{"formula": "ordered CaAs0.25P2.75", "sg": "P1, triclinic", "xc": "PBEsol", "remark": "doubtful", "static dielectric constant": 22.0}